Calculated properties

Q: What does PBEsol+DMFT give for VAgS2 [P6_3/mmc]?
A: The maximum PM-phase persistent d-shell moment is 0.336 μB, the maximum instantaneous local moment of a d shell is 1.871 μB and the mass enhancement m*/m is 1.309.

Q: What does PBEsol+DMFT give for VSi3C4 [R3m]?
A: The maximum PM-phase persistent d-shell moment is 0.320 μB, the maximum instantaneous local moment of a d shell is 1.702 μB and the mass enhancement m*/m is 1.241.

Q: What does PBEsol+DMFT give for infinite-layer YNiO2 [P4/mmm]?
A: The maximum PM-phase persistent d-shell moment is 0.748 μB, the maximum instantaneous local moment of a d shell is 1.072 μB and the mass enhancement m*/m is 10.48.

Task: estimate the PBEsol+DMFT result for MoW2Se6 [P-6m2] (P = 2 GPa).
Answer: maximum PM-phase persistent d-shell moment 0.000 μB and maximum instantaneous local moment of a d shell 1.752 μB